Relaxed structures from a DFT study of Mg on Al's site at the Al core of the 30° Shockley partial in AlSb (F-43m)

They can include metastable forms and reference structures, such as a clean host or a free molecule. Learned potentials proposed many of the starting structures, and made any amorphous part.

The defect in the dipole's cell (Al287MgSb288, charge -1), relaxed in r2SCAN:
576
Lattice="23.3494 -21.4254 1.0394 22.1577 21.4254 -0.9375 0 0 17.4789" pbc="T T T"
Sb 13.613 10.257 -0.409
Al 16.157 11.145 -0.266
Al 31.293 11.14 -0.325
Sb 18.733 6.682 -0.215
Sb 26.312 6.665 -0.178
Al 21.262 7.564 -0.178
Al 28.827 7.551 -0.235
Sb 21.23 10.237 -0.191
Sb 28.79 10.224 -0.238
Al 23.754 11.123 -0.184
Sb 16.176 13.821 -0.238
Al 18.713 14.707 -0.155
Al 26.271 14.688 -0.176
Al 18.803 4.012 -0.143
Al 26.389 3.992 -0.12
Sb 23.754 13.798 -0.144
Sb 18.781 17.382 -0.058
Sb 26.301 17.363 -0.092
Al 24.003 0.431 0.034
Al 16.573 0.46 0.044
Al 21.317 18.278 -0.033
Sb 14.118 -0.485 0.134
Al 29.263 -3.124 0.241
Sb 34.354 -3.939 0.337
Al 14.141 -3.167 0.299
Al 11.683 -6.866 0.503
Al 34.406 -6.604 0.493
Sb 11.712 -4.236 0.51
Sb 9.135 -7.63 0.646
Al 6.643 -3.149 0.776
Mg 36.974 -3.062 0.904
Sb 6.698 -0.456 0.935
Al 4.247 0.485 1.049
Sb 44.894 -0.465 1.175
Al 42.387 0.435 1.245
Sb 4.609 3.142 1.323
Sb 37.224 -0.337 1.443
Al 7.176 4.015 1.394
Sb 7.239 6.694 1.492
Al 37.583 4.083 1.631
Sb 37.62 6.748 1.666
Al 9.791 7.557 1.696
Al 12.348 11.199 1.747
Sb 12.441 3.078 1.823
Sb 35.062 3.303 1.828
Al 32.588 7.621 1.812
Sb 32.566 10.282 1.836
Al 14.969 4.011 1.948
Sb 14.913 6.687 1.862
Sb 30.096 6.676 1.941
Sb 17.432 10.246 1.931
Sb 10.437 -0.667 1.998
Al 30.166 3.998 2.004
Sb 22.529 6.67 2.014
Al 17.451 7.572 1.955
Al 25.05 7.554 2.007
Sb 25.014 10.228 1.996
Al 19.963 11.133 1.992
Al 27.531 11.112 1.955
Sb 19.977 13.809 2.03
Sb 27.521 13.784 1.99
Sb 32.773 -0.449 2.115
Sb 20.079 3.113 2.063
Sb 27.658 3.103 2.067
Al 22.602 3.997 2.077
Al 22.503 14.699 2.052
Sb 22.561 17.375 2.145
Al 25.082 18.28 2.12
Sb 25.305 -0.461 2.213
Al 20.24 0.445 2.239
Al 27.819 0.429 2.175
Sb 17.731 -0.449 2.288
Al 12.821 0.452 2.251
Sb 20.396 -18.303 2.406
Al 22.912 -17.395 2.365
Sb 22.99 -14.717 2.445
Al 22.989 -6.689 2.445
Sb 22.925 -4.016 2.37
Al 17.876 -3.121 2.401
Al 25.447 -3.131 2.373
Al 17.972 -13.8 2.514
Al 25.516 -13.826 2.453
Sb 17.976 -11.129 2.538
Sb 25.543 -11.148 2.481
Al 28.075 -10.261 2.525
Al 20.492 -10.247 2.486
Sb 20.468 -7.573 2.465
Sb 28.068 -7.584 2.493
Sb 15.376 -4.029 2.498
Sb 30.546 -4.008 2.475
Al 33.081 -3.093 2.481
Al 15.419 -6.704 2.551
Al 30.602 -6.685 2.567
Al 10.399 -3.281 2.621
Al 35.083 0.761 2.614
Sb 33.17 -11.173 2.681
Al 12.934 -10.286 2.68
Sb 12.92 -7.623 2.714
Sb 35.724 -7.531 2.712
Al 7.872 -6.755 2.845
Sb 7.887 -4.091 2.908
Al 38.285 -6.673 2.995
Al 8.163 0.46 3.004
Sb 38.383 -4.024 3.116
Al 40.899 -3.158 3.208
Sb 3.08 -0.461 3.243
Al 0.584 0.455 3.307
Sb 41.152 -0.477 3.42
Al 38.665 0.445 3.528
Sb 8.502 3.086 3.562
Sb 38.814 3.139 3.78
Al 11.078 3.918 3.94
Sb 11.076 6.62 3.911
Al 36.367 7.616 3.871
Al 33.865 4.198 4.025
Sb 33.825 6.836 4.011
Al 13.611 7.563 4.021
Sb 13.614 10.256 3.959
Al 31.308 11.14 4.042
Al 28.836 7.564 4.13
Sb 28.798 10.237 4.129
Al 16.16 11.129 4.112
Sb 16.183 13.802 4.142
Sb 16.257 3.115 4.173
Sb 31.429 3.106 4.178
Al 18.794 4 4.229
Al 26.392 3.994 4.245
Sb 18.727 6.673 4.154
Sb 26.322 6.669 4.188
Al 21.258 7.56 4.192
Sb 21.233 10.235 4.176
Al 23.758 11.125 4.185
Sb 23.768 13.802 4.223
Al 18.717 14.699 4.224
Al 26.288 14.696 4.192
Al 31.535 0.406 4.314
Sb 23.878 3.106 4.27
Sb 18.806 17.373 4.342
Sb 26.345 17.377 4.273
Sb 21.538 -0.455 4.411
Sb 29.027 -0.46 4.405
Al 24.043 0.436 4.389
Al 16.408 0.452 4.441
Al 21.328 18.278 4.356
Sb 24.164 -18.291 4.544
Al 21.659 -3.126 4.546
Al 19.154 -17.386 4.611
Al 26.698 -17.385 4.555
Sb 26.781 -14.709 4.641
Al 21.734 -13.818 4.639
Sb 24.256 -7.579 4.639
Sb 19.147 -4.018 4.582
Sb 26.721 -4.023 4.583
Al 29.247 -3.125 4.622
Sb 13.879 -0.467 4.561
Sb 19.219 -14.707 4.682
Al 29.32 -13.82 4.706
Sb 21.751 -11.141 4.668
Sb 29.361 -11.138 4.722
Al 16.719 -10.252 4.735
Al 24.275 -10.254 4.662
Sb 16.696 -7.582 4.721
Al 19.207 -6.69 4.652
Al 26.786 -6.697 4.664
Sb 34.501 -3.895 4.744
Al 14.098 -3.137 4.673
Sb 14.213 -11.153 4.834
Al 31.903 -10.242 4.838
Sb 31.923 -7.549 4.775
Al 11.624 -6.693 4.88
Al 34.462 -6.597 4.866
Sb 11.591 -3.995 4.893
Sb 9.13 -7.616 5.014
Al 6.71 -3.155 5.14
Sb 6.977 -0.471 5.245
Al 35.122 0.732 5.23
Al 37.107 -3.108 5.254
Al 4.446 0.455 5.38
Sb 44.827 -0.462 5.574
Al 42.325 0.447 5.648
Sb 37.432 -0.469 5.724
Sb 4.639 3.129 5.682
Al 7.195 4.007 5.743
Sb 7.25 6.689 5.849
Al 37.607 4.098 5.977
Sb 37.626 6.758 6.04
Sb 35.118 3.246 6.147
Al 9.797 7.557 6.058
Al 12.349 11.185 6.119
Sb 12.4 3.051 6.215
Sb 14.9 6.666 6.235
Al 32.577 7.637 6.221
Sb 32.562 10.295 6.224
Al 14.946 3.984 6.326
Al 30.152 4.004 6.343
Sb 30.088 6.682 6.312
Al 17.444 7.552 6.327
Sb 17.435 10.226 6.302
Al 27.532 11.108 6.325
Sb 20.085 3.111 6.429
Sb 27.646 3.106 6.438
Al 22.607 3.996 6.445
Sb 22.532 6.668 6.381
Al 25.053 7.552 6.372
Sb 25.015 10.225 6.365
Al 19.967 11.12 6.361
Sb 19.989 13.796 6.399
Sb 27.518 13.778 6.365
Al 22.514 14.694 6.418
Sb 32.965 -0.388 6.465
Sb 22.587 17.37 6.513
Al 25.103 18.285 6.48
Sb 17.76 -0.455 6.589
Sb 25.273 -0.463 6.605
Al 20.261 0.444 6.57
Al 27.776 0.432 6.574
Al 22.908 -17.39 6.74
Sb 22.92 -4.017 6.748
Al 25.44 -3.133 6.748
Sb 20.388 -18.296 6.782
Sb 22.988 -14.712 6.817
Al 25.513 -13.814 6.824
Sb 20.466 -7.573 6.842
Al 22.986 -6.69 6.819
Sb 15.377 -4.036 6.839
Sb 30.596 -3.984 6.828
Al 17.876 -3.126 6.754
Al 12.665 0.433 6.803
Al 17.978 -13.799 6.882
Sb 17.977 -11.128 6.913
Sb 25.549 -11.137 6.85
Al 20.494 -10.246 6.859
Al 28.083 -10.248 6.896
Sb 28.085 -7.569 6.861
Al 15.424 -6.709 6.906
Al 30.623 -6.667 6.934
Al 33.138 -3.042 6.857
Sb 33.171 -11.173 7.048
Al 12.933 -10.289 7.017
Sb 12.922 -7.627 7.009
Sb 35.717 -7.545 7.096
Al 7.868 -6.766 7.224
Al 10.375 -3.276 7.196
Sb 7.867 -4.105 7.314
Al 38.269 -6.692 7.354
Sb 38.312 -4.012 7.479
Sb 3.131 -0.454 7.537
Al 40.873 -3.136 7.559
Al 0.63 0.457 7.626
Al 8.003 0.489 7.56
Sb 10.371 -0.659 7.812
Sb 41.057 -0.456 7.831
Al 38.543 0.469 7.973
Sb 8.463 3.117 7.953
Sb 38.785 3.147 8.15
Al 36.359 7.621 8.241
Al 11.056 3.932 8.322
Sb 11.067 6.631 8.284
Sb 13.615 10.253 8.33
Al 33.871 4.058 8.36
Sb 33.851 6.732 8.366
Al 13.608 7.561 8.392
Al 31.291 11.142 8.418
Sb 16.277 3.113 8.539
Sb 31.394 3.131 8.536
Sb 18.737 6.673 8.522
Al 28.826 7.552 8.505
Sb 21.236 10.231 8.548
Sb 28.789 10.225 8.502
Al 16.16 11.129 8.471
Sb 16.188 13.809 8.499
Al 31.614 0.466 8.611
Sb 23.871 3.103 8.644
Al 18.805 4.004 8.595
Al 26.387 3.993 8.619
Sb 26.31 6.666 8.561
Al 21.265 7.558 8.561
Al 23.759 11.119 8.555
Sb 23.762 13.794 8.596
Al 18.727 14.697 8.584
Al 26.278 14.686 8.563
Sb 26.312 17.362 8.649
Sb 29.101 -0.452 8.738
Sb 18.798 17.373 8.683
Al 21.335 18.279 8.709
Sb 21.487 -0.454 8.792
Al 24 0.432 8.771
Al 16.573 0.458 8.783
Sb 24.177 -18.291 8.905
Al 26.711 -17.388 8.911
Sb 26.741 -4.015 8.945
Al 21.639 -3.125 8.916
Sb 14.118 -0.486 8.873
Al 19.144 -17.397 8.987
Sb 26.786 -14.711 9.001
Al 21.729 -13.823 9.011
Sb 21.753 -11.145 9.038
Al 24.277 -10.254 9.033
Sb 24.264 -7.578 9.007
Al 19.191 -6.689 9.023
Al 26.794 -6.69 9.03
Sb 19.126 -4.014 8.954
Al 14.141 -3.167 9.039
Al 29.275 -3.12 8.978
Sb 19.211 -14.716 9.054
Al 29.327 -13.831 9.069
Sb 29.362 -11.146 9.09
Al 16.705 -10.254 9.106
Sb 16.677 -7.58 9.095
Sb 31.915 -7.555 9.149
Sb 34.467 -3.904 9.136
Sb 14.187 -11.133 9.206
Al 31.902 -10.249 9.209
Al 11.683 -6.866 9.243
Al 34.452 -6.608 9.249
Sb 11.711 -4.236 9.249
Sb 9.134 -7.628 9.387
Al 6.651 -3.149 9.516
Al 37.032 -3.069 9.648
Sb 6.701 -0.455 9.675
Al 4.251 0.486 9.791
Sb 44.899 -0.464 9.914
Al 42.394 0.44 9.985
Sb 37.2 -0.41 10.126
Sb 4.61 3.143 10.063
Al 7.177 4.015 10.133
Sb 7.239 6.694 10.232
Al 37.58 4.072 10.37
Sb 37.616 6.738 10.405
Al 9.791 7.554 10.436
Al 12.348 11.177 10.491
Sb 12.441 3.076 10.562
Sb 35.072 3.252 10.561
Sb 14.914 6.682 10.601
Al 32.585 7.617 10.555
Sb 32.565 10.28 10.578
Sb 10.438 -0.668 10.738
Al 14.969 4.007 10.687
Al 30.162 3.998 10.744
Sb 30.093 6.676 10.681
Al 17.454 7.559 10.691
Al 25.05 7.553 10.747
Sb 17.439 10.231 10.662
Sb 25.014 10.226 10.738
Al 19.968 11.126 10.729
Al 27.531 11.112 10.695
Sb 27.523 13.784 10.732
Sb 20.078 3.11 10.805
Sb 27.653 3.104 10.806
Al 22.601 3.995 10.818
Sb 22.529 6.668 10.756
Sb 19.985 13.802 10.77
Al 22.51 14.695 10.79
Sb 32.742 -0.457 10.856
Al 27.812 0.431 10.912
Sb 22.573 17.371 10.882
Al 25.091 18.28 10.858
Sb 25.299 -0.461 10.95
Sb 17.73 -0.45 11.028
Al 20.239 0.444 10.979
Al 12.822 0.451 10.991
Sb 20.399 -18.302 11.146
Al 22.917 -17.395 11.105
Sb 22.918 -4.018 11.105
Al 17.874 -3.122 11.141
Al 25.439 -3.132 11.103
Sb 22.989 -14.718 11.185
Al 25.517 -13.825 11.192
Sb 25.545 -11.148 11.22
Al 20.489 -10.252 11.224
Sb 20.465 -7.578 11.203
Sb 28.071 -7.583 11.231
Al 22.985 -6.691 11.182
Sb 15.374 -4.03 11.239
Sb 30.563 -4.011 11.205
Al 17.969 -13.81 11.253
Sb 17.973 -11.137 11.277
Al 28.078 -10.26 11.264
Al 15.417 -6.705 11.291
Al 30.606 -6.687 11.31
Al 33.098 -3.085 11.261
Sb 33.168 -11.176 11.422
Al 12.931 -10.286 11.421
Al 10.401 -3.281 11.362
Al 35.058 0.71 11.372
Sb 12.918 -7.623 11.454
Sb 35.718 -7.553 11.469
Al 7.873 -6.754 11.586
Al 38.273 -6.703 11.713
Sb 7.889 -4.09 11.65
Al 8.164 0.459 11.745
Sb 38.325 -4.025 11.796
Al 40.889 -3.151 11.917
Sb 3.08 -0.462 11.982
Al 0.584 0.453 12.05
Sb 41.148 -0.479 12.153
Al 38.645 0.385 12.277
Sb 8.501 3.085 12.302
Sb 38.799 3.093 12.506
Al 36.363 7.61 12.608
Al 11.078 3.915 12.679
Sb 11.075 6.617 12.65
Sb 33.827 6.811 12.744
Sb 13.613 10.247 12.702
Al 33.871 4.168 12.759
Al 13.611 7.556 12.761
Al 16.161 11.119 12.833
Al 31.306 11.14 12.781
Sb 16.256 3.114 12.914
Sb 31.424 3.101 12.916
Sb 18.726 6.673 12.896
Sb 26.32 6.668 12.929
Al 21.257 7.559 12.933
Al 28.834 7.563 12.871
Sb 21.232 10.234 12.918
Sb 28.796 10.237 12.87
Al 23.757 11.124 12.926
Sb 16.186 13.789 12.857
Al 26.287 14.695 12.933
Sb 23.876 3.105 13.011
Al 18.794 4 12.971
Al 26.39 3.993 12.986
Sb 23.768 13.801 12.965
Al 18.716 14.697 12.955
Sb 26.344 17.376 13.015
Sb 29.014 -0.465 13.14
Al 24.042 0.434 13.13
Al 31.519 0.402 13.066
Sb 18.791 17.372 13.058
Al 21.318 18.275 13.077
Sb 21.536 -0.457 13.152
Al 16.408 0.451 13.181
Sb 24.164 -18.293 13.284
Al 19.141 -17.408 13.349
Al 26.698 -17.387 13.295
Sb 19.146 -4.02 13.321
Sb 26.706 -4.029 13.309
Al 21.657 -3.128 13.285
Al 29.228 -3.131 13.342
Sb 13.879 -0.467 13.301
Sb 19.209 -14.726 13.421
Sb 26.779 -14.711 13.38
Al 21.725 -13.828 13.378
Al 29.318 -13.824 13.446
Sb 21.744 -11.15 13.406
Al 24.268 -10.261 13.4
Sb 24.25 -7.586 13.376
Al 19.206 -6.693 13.391
Al 26.779 -6.702 13.4
Al 14.098 -3.137 13.413
Sb 29.358 -11.142 13.463
Al 16.716 -10.256 13.473
Sb 16.694 -7.586 13.46
Sb 31.916 -7.557 13.519
Sb 34.482 -3.906 13.508
Sb 14.21 -11.159 13.572
Al 31.9 -10.249 13.581
Al 11.624 -6.693 13.621
Al 34.455 -6.609 13.622
Sb 11.591 -3.996 13.635
Sb 9.129 -7.616 13.755
Al 6.709 -3.155 13.881
Al 37.089 -3.124 14
Sb 6.976 -0.472 13.985
Al 35.119 0.694 13.989
Al 4.444 0.453 14.12
Sb 44.815 -0.466 14.31
Al 42.31 0.437 14.402
Sb 4.638 3.125 14.422
Sb 37.432 -0.489 14.494
Al 7.193 4.004 14.483
Sb 7.247 6.685 14.589
Al 37.602 4.081 14.707
Sb 37.622 6.745 14.772
Al 9.794 7.552 14.797
Sb 35.115 3.22 14.887
Al 12.344 11.184 14.859
Sb 12.4 3.051 14.955
Sb 14.9 6.667 14.977
Sb 30.088 6.679 15.05
Al 32.578 7.63 14.952
Sb 17.427 10.237 15.039
Sb 32.563 10.289 14.958
Al 14.946 3.985 15.066
Al 30.152 4.001 15.083
Sb 22.53 6.669 15.123
Al 17.441 7.56 15.066
Al 25.052 7.552 15.113
Sb 25.012 10.225 15.106
Al 19.961 11.126 15.099
Al 27.53 11.108 15.066
Sb 19.979 13.802 15.138
Sb 27.516 13.779 15.106
Sb 32.946 -0.416 15.202
Sb 20.084 3.113 15.171
Sb 27.646 3.103 15.177
Al 22.606 3.997 15.186
Al 22.506 14.696 15.156
Sb 22.57 17.373 15.245
Al 25.09 18.284 15.216
Sb 17.76 -0.455 15.33
Sb 25.271 -0.466 15.345
Al 20.261 0.445 15.311
Al 27.774 0.428 15.318
Sb 20.382 -18.304 15.522
Al 22.902 -17.396 15.479
Sb 22.918 -4.02 15.485
Sb 30.535 -4.003 15.547
Al 17.878 -3.126 15.495
Al 25.439 -3.136 15.484
Al 12.664 0.433 15.543
Sb 22.982 -14.718 15.556
Al 17.974 -13.806 15.62
Al 25.507 -13.821 15.563
Sb 25.54 -11.145 15.588
Al 20.49 -10.25 15.597
Al 28.073 -10.259 15.635
Sb 20.464 -7.577 15.58
Sb 28.068 -7.581 15.598
Al 15.424 -6.71 15.645
Al 22.984 -6.693 15.557
Sb 15.378 -4.036 15.579
Al 33.061 -3.08 15.602
Sb 17.974 -11.134 15.651
Sb 12.922 -7.629 15.748
Al 30.604 -6.682 15.675
Sb 33.167 -11.181 15.789
Al 12.933 -10.291 15.755
Sb 35.716 -7.552 15.843
Al 10.373 -3.276 15.937
Al 7.866 -6.766 15.964
Al 38.28 -6.702 16.063
Sb 7.865 -4.105 16.056
Sb 38.329 -4.064 16.155
Al 40.846 -3.156 16.277
Sb 3.124 -0.456 16.274
Al 8.001 0.488 16.3
Al 0.621 0.452 16.365
Sb 10.37 -0.659 16.551
Sb 41.036 -0.468 16.576
Sb 8.463 3.116 16.693
Al 38.531 0.49 16.76
Sb 38.791 3.167 16.882
Sb 11.066 6.631 17.024
Al 36.362 7.618 16.977
Al 11.055 3.933 17.061
Al 33.867 4.064 17.094
Sb 33.851 6.736 17.097
Al 13.606 7.566 17.133
Sb 16.278 3.116 17.28
Sb 31.395 3.127 17.273
Al 31.621 0.46 17.358
Sb 23.873 3.103 17.384
Sb 21.489 -0.454 17.533
Sb 29.104 -0.455 17.479
Sb 24.171 -18.296 17.644
Al 19.147 -17.388 17.726
Al 26.705 -17.394 17.65
Sb 26.779 -14.718 17.74
Sb 24.261 -7.579 17.747
Sb 19.13 -4.014 17.694
Sb 26.732 -4.018 17.686
Al 21.644 -3.125 17.657
Sb 19.213 -14.709 17.794
Al 21.73 -13.82 17.751
Al 29.319 -13.842 17.808
Sb 29.348 -11.161 17.829
Sb 21.752 -11.143 17.777
Al 16.706 -10.253 17.843
Al 24.275 -10.255 17.773
Sb 16.678 -7.58 17.833
Al 19.193 -6.688 17.763
Al 26.79 -6.693 17.771
Sb 14.189 -11.135 17.942
Al 31.885 -10.268 17.948
Sb 31.89 -7.585 17.886
